Simulation summary

Co2AgCu3 (Pm, monoclinic), fixed Pt2AgCu3 cell
functional: RPBE
total magnetic moment per atom: 0.59 μB/atom

Ir3Co5 (Fmm2, orthorhombic), (100)-plane biaxial strain: -3.6%, cell clamped out of plane
functional: DFT-PBEsol
remark: doubtful
total magnetic moment per atom: 0.84 μB/atom

Re3Mn3In2C2 (P-4m2, tetragonal), (001)-plane biaxial strain: -4.5%, cell clamped out of plane
functional: DFT-PBE
remark: not the ground state
total magnetic moment per atom: 0.54 μB/atom

Li4Mn3NiO8 (R-3m, rhombohedral)
functional: WC
remark: not the ground state
total magnetic moment per atom: 0.44 μB/atom